1. tetragonal HfZrS4 (No. 115): GW (G0W0 from PBE) calculated band gap 1.30 eV